formula & space group & functional & formation enthalpy [eV atom⁻¹] \\
\hline
ZnIn4As4S & R3m & PET-OMat-S (machine-learned potential) & -0.30 \\
Ni$_2$PtTi & Cmcm, no. 63 & DFT-r2SCAN & -0.67 \\
VMo & Pm-3m & LAK & -0.11 \\
RuNiGaMg & Pmmm & DFT-r2SCAN & -0.27 \\
TaLi$_7$O$_6$ & R3, no. 146 & optB88-vdW & -2.49 \\
Cd$_2$B & P$\bar{3}$m1, no. 164 & DFT (LDA) & 0.28 \\
FeC$_2$N$_2$S$_2$ & P$\bar{1}$, no. 2 & BEEF-vdW & 0.12 \\
YLaAg$_4$ & F$\bar{4}$3m, no. 216 & DFT-HSE06 & -0.17 \\
half-Heusler CuMgSb & - & DFT (LDA) & -0.31 \\
NiVNaAs$_2$ & I$\bar{4}$m2, no. 119 & MACE-MPA-0 (machine-learned potential) & -0.41 \\
ordered Zr$_{0.5}$Ti$_{0.5}$Zn$_2$ & F$\bar{4}$3m, no. 216 & r2SCAN+rVV10 & -0.34 \\
Ag$_2$KCsTe$_2$ & P$\bar{3}$m1, no. 164 & SevenNet-0+D3(BJ) (machine-learned potential) & -0.64 \\